With B2GP-PLYP-D3(BJ)//ωB97X-D3(BJ), we obtain for gaseous MoF(OH)⁻ (sextet, anion of: fluoro(hydroxo)molybdenum) (remark: a ground state's spin is unsure) an Eel(quartet) − Eel(sextet) of 0.01 eV.
Calculations on the step along [011] on the Al-ended (100) surface of ruthenium aluminide (Pm-3m) (unreconstructed, one layer high, from the vicinal (3 -1 1) surface with terraces 6.3 Å wide, third lowest-energy edge termination in PBEsol at midway chemical potentials, whose least coordinated atom is Al with 7 neighbours, with 1 fewer Al atom per period than the crystal and its terraces would have, for the Ru atom with 8 neighbours within 3.09 Å) with DFT (PBEsol) yield a displacement Δz from the ideal bulk site along the outward normal of the vicinal surface of -0.11 Å, an average bond length change relative to bulk of -2.1 % and an occupied d-band center relative to the Fermi level of -1.68 eV.
With r2SCAN+rVV10, we obtain for α-PbO2-type TiO2 with 1 Dy for Ti and 1 Ta for Ti in 8 formula units (lowest arrangement found, stress-free, space group C2) (remark: not checked against measurements; the α-PbO2-type cell is partly reconstructed; the α-PbO2-type cell's phonons weren't tested) an avg. bond distance for Ti of 1.939 Å, an effective number of nearest neighbors around Ti of 5.5, an avg. bond distance for Ta of 2.078 Å, an effective number of nearest neighbors around Ta of 6.8, an avg. bond distance for Dy of 2.286 Å and an effective number of nearest neighbors around Dy of 7.
Calculations on the gas-phase dissociative ionization e⁻ + SnH3Et → SnH2Et⁺ + H + 2 e⁻ with PBE0-D3(BJ)//ωB97X-D3(BJ) (remark: not checked against measurements) yield a thermochemical threshold Eth(0 K) of 10.09 eV.
Calculations on a Zn atom (bonded to 4 O at 1.94 to 2.03 Å) (the higher in coupling of 2 such) in amorphous In-Zn oxide (In:Zn = 1:3) (defect-free, quenched sample 1) with DFT (r2SCAN) (remark: such values missed their lab check; a learned potential made the glass) yield a ⁶⁷Zn NQCC (C_Q) of 20.2 MHz and a η (EFG) of 0.69.
With LAK on r2SCAN geometries, we obtain for a Zn atom (bonded to 4 O; 3.05 Å from the defect) at interstitial H (charge +1; as a hydroxyl; nearest metals Zn at 2.4 Å, Zn at 2.5 Å, Zn at 2.7 Å, Ga at 2.9 Å and In at 2.9 Å) in amorphous multicomponent oxide with In, Ga and Zn cations in a mole ratio of 1:3:6 (remark: such values missed their lab check; a learned potential made the glass) a ⁶⁷Zn NQCC (C_Q) of -14.9 MHz.
Calculations on [Ni(C5HF6O2)(H2O)4]+ in water (octahedral, triplet, ligand bound by 2 carbonyl O; ligand, in any protonation state: hexafluoroacetylacetonate) with ωB97M-V/SMD//B3LYP-D4 with no outer waters yield a HOMO energy level (E_HOMO) of -9.504 eV, a LUMO energy (may be a diffuse state) of -0.324 eV, a Gibbs energy of solvation in a continuum solvent of -314.1 kJ/mol and an electric dipole moment μ (centre-of-mass origin) of 15.03 D.
Calculations on the gas-phase electron-impact dissociative ionization e + GeO(OH)2 → GeO(OH)⁺ + OH + 2e with B2GP-PLYP-D3(BJ)//ωB97X-D3(BJ) (remark: not checked against measurements) yield a thermochemical threshold Eth(0 K) of 13.15 eV.
Calculations on NiCp adsorbed on Al/Ni-terminated NiAl(110) precovered with 12.2 Al per nm² (supercell area of 1.64 nm²) with r2SCAN+rVV10//rev-vdW-DF2 (remark: the same calculation in rev-vdW-DF2 missed its lab check on clean surfaces) yield a ΔEf (vs. Ni(s), CH4(g), H2(g)) of 4.44 eV.
With DFT (r2SCAN), we obtain for a Ga atom (bonded to 4 O; 3.48 Å from the defect) at interstitial H (charge -1; as a hydroxyl; nearest metals Ga at 2.6 Å, Ga at 2.6 Å, Zn at 3.1 Å, Zn at 3.1 Å and Zn at 3.2 Å) in amorphous InGaZnO4 (cooled at 3 K/ps) (remark: such values missed their lab check; a learned potential made the glass; metals trap two of the electrons, and in HSE06 such forms are almost never as stable as charge +1; includes a lasting rearrangement of the glass) a ⁷¹Ga quadrupole coupling constant (C_Q) of 17.8 MHz and a η (EFG) of 0.34.
With RPBE on r2SCAN geometries, we obtain for the intrinsic stacking fault on (111) in a random fcc Ir0.833Ru0.167 alloy (without segregation) (remark: the same calculation in r2SCAN missed its lab check) a γSF of 274 mJ/m².
With r2SCAN-D4//ωB97X-D3(BJ), we obtain for the post-reaction complex for the gas-phase ligand metathesis Rh(CH2CHCH2)3 + AlCl3 → Rh(CH2CHCH2)2Cl + Al(CH2CHCH2)Cl2 (multiplicity: singlet) (remark: not checked against measurements) a H(298 K) − ΣH(free reactants, 298 K) of -86.2 kJ/mol.